Simulation summary

AuAl$_2$ [#225], $\mathrm{He_{i}}$ center, energetically preferred site, He with 8 Al and 6 Au neighbors by r2SCAN meta-GGA -> minimum He-Al distance 2.63 angstrom, minimum He-Au distance 3.00 angstrom, d(He–nearest ideal Al site) 2.60 angstrom